Calculated properties

1. Cu2Mg2Ba (C2/m, no. 12): r2SCAN meta-GGA shear modulus 18 GPa, Young's modulus 47 GPa
2. Nb3In2S6 (R32, no. 155): r2SCAN meta-GGA bulk modulus 31 GPa